First-principles data

crystal & space group & case & functional & remark & result \\
\hline
perovskite CaTiO3 with 6 Pb for Ca in 8 formula units & - & one quasi-random cell, stress-free, space group Pmm2, pseudocubic axes a ≤ b ≤ c & PBEsol & the same calculation in r2SCAN+rVV10 missed its lab check; functionals give different forms of the perovskite cell; the cell is polar, so this may be a frozen ferroelectric's response & soft-mode frequency along a 91 cm-1; soft-mode frequency along b 106 cm-1; soft-mode frequency along c 128 cm-1; soft-mode share of the ionic permittivity along a 0.22; soft-mode share of the ionic permittivity along b 0.18; soft-mode share of the ionic permittivity along c 0.10 \\
GaSb & F4̄3m & sheared along [112̄] on the (111) plane with hydrostatic pressure held at 8 GPa, remaining stresses relaxed, stress and strain referenced to the hydrostatically compressed crystal & r2SCAN & - & volume change (at 21% shear strain) -1.3 %; volume change (at 24.5% shear strain) -1.8 %; volume change (at 28% shear strain) -2.5 % \\
gaseous RhF6 & - & name: rhodium hexafluoride & binary-encounter-Bethe (BEB) theory on Hartree-Fock orbitals with an ωB97M-V threshold & not checked against measurements; its ionization threshold is unsure & total electron-impact ionization cross section at 20 eV 0.597 Å² \\
SiHCl₃* → SiHCl₂* + Cl* step on CsCl-type RuSi(110) with Ru/Si termination and a PF₃ precoverage of 3.1 nm⁻² & - & lateral cell area: 0.97 nm² & optB88-vdW//rev-vdW-DF2 & not checked against measurements & reaction energy (each species adsorbed separately) -0.55 eV \\
Ta₂C & P3̄m1 & Bi diffusion by exchange with a vacancy, Ta-site species + V_Ta pair, chemical-potential range cut off by elemental precipitation or spontaneous vacancies, stability against other compounds not imposed & r2SCAN & this method missed its lab check; diffusion in real samples may be far faster & activation energy of diffusion with equilibrium vacancies (Ta-rich) 8.20 eV; activation energy of diffusion with equilibrium vacancies (C-rich) 7.10 eV \\
TaN & P6̄2m & C hopping between interstitial positions, resting state: C_N + kicked-out N & r2SCAN & not checked against measurements; the lowest interstitial has a host atom off its site, which may take a high barrier to reach; in the undisturbed crystal it would dissolve less, bind to vacancies much more strongly and perhaps move faster; a lower path may have been missed; reaching this path from the most stable site may cost more & migration barrier for diffusion in three dimensions (without zero-point energy) 5.03 eV; migration barrier for diffusion in three dimensions (with zero-point energy) 5.01 eV \\
out-diffusion of O at the γ-TiAl(110) surface terminated by Al & - & indices of the four-atom cell, the most weakly bound atom of an adsorbed layer of 10.2 O atoms/nm² (7 per cell), with the others left on the surface, from its most stable site up to 2.15 Å deep to that on the surface & BEEF-vdW on rescaled rev-vdW-DF2 geometries & not checked against measurements; metastable, as a structure with another adatom moved lies lower; a lower minimum on the inner side makes the barrier from there higher; the saddle leads to a state with another adatom moved & overall barrier (without zero-point energy) 0.59 eV \\
the aqueous cleavage of the Si-O bond of Si(OH)2F-OH by acid hydrolysis with H3O⁺ & - & 3 further explicit waters, etchant at 1 mol/L, associative path & LC-ωPBE-D3(BJ)/SMD//B3LYP-D4 & this method missed its lab check; in ωB97M-V/SMD it lies below a neighboring minimum, so is no barrier from that side; probably too high, as the hydronium must stay beside the bond & Gibbs energy of the first transition state relative to the separated reactants (Si-O forms, 25 °C) 66.1 kJ/mol; Gibbs energy of the second transition state relative to the separated reactants (H transfer, 25 °C) 58.7 kJ/mol; Gibbs energy of the third transition state relative to the separated reactants (H transfer, 25 °C) 59.7 kJ/mol \\
hafnon (HfSiO₄) & - & Ti-F pair (Ti_Hf–F_O), charge 0, spin 1/2, about Cs symmetry, nucleus: Si with 4 O at 1.63 to 1.64 Å, 3.58 Å from the atom with the most spin & r2SCAN on HSE06 geometries & - & net spin on the atom (in its Voronoi cell) 0.001 electrons \\
bixbyite In₂O₃ & Ia3̄ & Os dopant on an In site, charge +2, spin 3/2, on the In site with 6 O at a mean 2.18 Å, about S6 symmetry, nucleus: In with 6 O at 2.11 to 2.24 Å, 3.86 Å from the atom with the most spin, mean of 6 alike & DD-PBE0 on HSE06 geometries & - & quadrupole coupling eQVzz/h of ¹¹⁵In -139 MHz; net spin on the atom (in its Voronoi cell) 0.002 electrons \\
bare Ir(111) & - & C atom (in C11H10Co2O5; bonded to H, C and 2 Co) of the adsorbed product of the step CCTBA → CO* + C11H10Co2O5* (CCTBA dissociates at its Co-C bond), coverage 0.98 per nm² & r2SCAN on r2SCAN+rVV10 geometries & the product may have lower forms; a charge-transfer final state, so the main line may lie higher & Bader charge of C (with the core hole, counting its charge) -1.23 e; adsorbate's gain of Bader electrons with the core hole (which overstates the charge transfer) 0.92 \\
fluorinated wurtzite ZnO(0001), with 5.6 bridging F per nm² & - & recoil ejection of O from the surface, kick along the outward normal to the O atom, which has 4 O-Zn bonds to the surface and lies 1.69 Å below the highest atom, 1.08 nm² cell at 0 K, one trajectory after a recoil of 8.959 eV & r2SCAN molecular dynamics & - & kinetic energy of the O along the normal (at 5.26 fs) 8.28 eV; kinetic energy of the O along the normal (at 10.82 fs) 7.03 eV; kinetic energy of the O along the normal (at 15.9 fs) 5.50 eV; kinetic energy of the O along the normal (at 23.02 fs) 3.36 eV; kinetic energy of the O along the normal (at 32.09 fs) 1.81 eV; kinetic energy of the O along the normal (at 43.14 fs) 1.27 eV \\